DFT results

## Ta2W3CN4 (P-6m2)
GGA-PBEsol results
bulk modulus K: 372 GPa

## In2AsPSe8 (P1)
r²SCAN+D3(BJ) results
bulk modulus K: 18 GPa

## rhombohedral Pd2AgB (R3m)
PET-OMat-S (machine-learned potential) results
bulk modulus K: 117 GPa

## WTaRu6 (P-6m2)
GGA-PBEsol results
bulk modulus K: 321 GPa

## tetragonal InGa2Al2Sb5 (I-4m2)
GGA-PBEsol results
bulk modulus K: 50 GPa

## triclinic HgGaI4 (P-1)
rVV10 results
bulk modulus K: 14 GPa

## BaFeSO6 (P312)
GGA-PBEsol results
bulk modulus K: 125 GPa

## hexagonal Ba2Ag8ZnHg (P-6m2)
r²SCAN results
bulk modulus K: 61 GPa

## tetragonal PtAg2Zn3 (P4/mmm)
PET-MAD-S 1.6 (machine-learned potential) results
bulk modulus K: 102 GPa

## tetragonal MnFe2ZnN (P4/mmm)
GGA-PBEsol results
bulk modulus K: 229 GPa

## triclinic SrInF5 (P-1)
PET-MAD-S 1.6 (machine-learned potential) results
bulk modulus K: 51 GPa

## monoclinic Sc3HfZr2Ni6 (C2/m)
GGA-PBEsol results
bulk modulus K: 138 GPa

## tetragonal Rh2NiSb (I4/mmm)
SevenNet-l3i5 (machine-learned potential) results
bulk modulus K: 195 GPa

## trigonal Ga2AlPAs2 (P3m1)
PET-OMat-S (machine-learned potential) results
bulk modulus K: 66 GPa

## monoclinic Al3BNP3 (Cm)
MACE-MPA-0 (machine-learned potential) results
bulk modulus K: 85 GPa

## Y4O (Pm-3m)
BEEF-vdW results
bulk modulus K: 62 GPa

## cubic Cu2C (Fm-3m)
GGA-PBEsol results
bulk modulus K: 206 GPa

## zinc-blende SnC
AFQMC results
bulk modulus K: 144 GPa

## hexagonal Y3ZnGa3Ge2 (P-62m)
MACE-MPA-0 (machine-learned potential) results
bulk modulus K: 71 GPa

## BaPdO3 (C2/m)
MACE-MPA-0 (machine-learned potential) results
bulk modulus K: 64 GPa

## hexagonal Ba2PdCuP2 (P-6m2)
HSE results
bulk modulus K: 65 GPa

## rhombohedral Ga3BP4 (R3m)
GGA-PBEsol results
bulk modulus K: 96 GPa

## monoclinic CaYCuS3 (C2/m)
SevenNet-l3i5 (machine-learned potential) results
bulk modulus K: 58 GPa

## monoclinic La6Sb3Se2S (C2/m)
MACE-MPA-0 (machine-learned potential) results
bulk modulus K: 59 GPa

## cubic CaMgAg4 (F-43m)
GGA-PBEsol results
bulk modulus K: 76 GPa

## rhombohedral ScNbP2 (R3m)
GGA-PBEsol results
bulk modulus K: 144 GPa

## antiperovskite Sc3InC
PET-OMAD-S (machine-learned potential) results
bulk modulus K: 99 GPa

## tetragonal ordered Sn0.2Si0.8C (I-4m2)
GFN1-xTB (tight binding) results
bulk modulus K: 196 GPa

## tetragonal Na4OBrI (I4mm)
GGA-PBEsol results
bulk modulus K: 24 GPa

## tetragonal BeAg2SiO4 (I-4)
MACE-MPA-0 (machine-learned potential) results
bulk modulus K: 117 GPa

## orthorhombic Zr5Sn (Cmmm)
GGA-PBEsol results
bulk modulus K: 104 GPa

## tetragonal WNi2Al (P4/mmm)
MACE-MPA-0 (machine-learned potential) results
bulk modulus K: 232 GPa